{"formula": "Bi2Ge2O7", "sg": "P21/c", "xc": "r2SCAN meta-GGA", "bulk modulus [GPa]": 39}
{"formula": "Sr2RhO4", "sg": "I41/acd", "xc": "r2SCAN meta-GGA", "bulk modulus [GPa]": 134}
{"formula": "Ca9Pd", "sg": "P-3m1, No. 164", "xc": "r2SCAN meta-GGA", "bulk modulus [GPa]": 19}
{"formula": "Mn2NSe", "sg": "Cmcm", "xc": "r2SCAN meta-GGA", "bulk modulus [GPa]": 33}